Computed values

In₂PtAg (P4/mmm)
functional: PBEsol
remark: without LO-TO splitting
top optical phonon: 166 cm-1

CaCrMnP₂ (I4̄m2), +3% isotropic strain within the (100) plane
functional: PBEsol
net moment: 0.62 μB/atom

SrHgAsH (P3m1)
functional: LDA
remark: without LO-TO splitting
top optical phonon: 1201 cm-1

Ni4AgSb (C2/m)
functional: MACE-MPA-0 (machine-learned potential)
volume: 13.4 Å³/atom

Ba₄Sr₆PdPt (C2/m)
functional: PBEsol
remark: doubtful: it relaxed to a cell whose proportions differ from the given one's by over 8%
density of states within about 0.4 eV of the Fermi level: 1.024 states/eV per atom
highest zone-centre vibration of the computed cell: 144.3 cm⁻¹
energy of mixing from Ba2Sr3Pd and Ba2Sr3Pt in the Immm structure: -1.087 meV/atom

V8Te3Se (I4mm)
functional: rVV10
energy of formation: -0.17 eV/atom

Ba4SrTe5 (R-3m)
functional: r2SCAN+D4
computed smallest direct gap: 2.405 eV

B₃AlP₃As (Amm2)
functional: PBEsol
remark: without LO-TO splitting
top optical phonon: 692 cm-1